Computed values

Sr4Pd8BiSb3 in Fmm2 was studied in r²SCAN+SOC (remark: doubtful: it includes the strain energy of another functional's geometry), where its alloy formation enthalpy from the Pmmn parent compounds SrPd<sub>2</sub>Bi and SrPd<sub>2</sub>Sb equals 0.283 meV per atom.